crystal & symmetry & case & method & remark & surface energy γ [J/m²] \\
\hline
terbium nickel antimonide (TbNiSb$_{2}$) & P4/nmm & (100) surface, 8.6 Å film & PBEsol & - & 1.05 \\
barium rhodium antimonide (BaRh$_{2}$Sb) & R$\bar{3}$m & (10$\bar{1}$0) surface, 3.9 Å film & HSE06 & doubtful: it includes the strain energy of another functional's geometry & 1.14 \\